{"formula": "Y₂Sc₃AgSe₈", "sg": "R3m", "xc": "r2SCAN", "electron band mass [mₑ]": 0.62}